Calculated properties

rhombohedral WHfCSi [R3m, #160] by GGA-PBEsol → volume 14.0 Å³ per atom